Simulation summary

With PBE+D3, we obtain for Ca1 Hg2 Sb2 in I4/mmm (under 4 GPa) an average DOS within approximately ±0.2 eV of the Fermi level of 0.499 states/eV per atom.
With LAK, we obtain for Ag1 La1 O3 in R-3c (initial space group R-3c) (remark: doubtful) an average DOS within approximately ±0.2 eV of the Fermi level of 0.173 states/eV per atom.